[HSE06] TiZr2GeO8 (Pmmm) (remark: doubtful: it includes the strain energy of another functional's geometry): formation energy referenced to the Pmmm phases of Zr3GeO8 and Ti3GeO8 = 49.13 meV/atom